Compound	Symmetry	Case	Method	Electron affinity (EA) [eV]
TaWN₂ (112̄0)	P3m1	7.5 Å thick layer	PBEsol	3.70